DFT results

Calculations on melt-quenched amorphous Co9Hf with r2SCAN (remark: a learned potential made the glass; some cells are partly ordered) yield a mass per unit volume of 9.92 g/cm³.